r2SCAN+rVV10 with HSE06 band edges gives P4/nmm BiOCl(001) on a P6₃/mmc MoSe₂(0001) substrate a ΔEv (BiOCl relative to MoSe₂) of -2.89 eV and a ΔEc (BiOCl relative to MoSe₂) of -0.924 eV.